Simulation summary

Task: estimate the HSE06 hybrid DFT result for substitutional Au (AuC) in diamond (carbon) (charge -1, spin 1, about C3v symmetry, nucleus: Au with 6 C at 1.89 to 2.54 Å, part of the defect and with the most spin) (remark: transition-metal guests' couplings missed their lab check; the orbital term is left out, and may be large).
Answer: A(¹⁹⁷Au) principal value (smallest in magnitude) -46.0 MHz, middle-magnitude ¹⁹⁷Au hyperfine A-tensor eigenvalue -46.0 MHz, largest-magnitude principal value of the ¹⁹⁷Au hyperfine tensor -102 MHz and ¹⁹⁷Au isotropic hyperfine constant, core-polarization contribution -18.7 MHz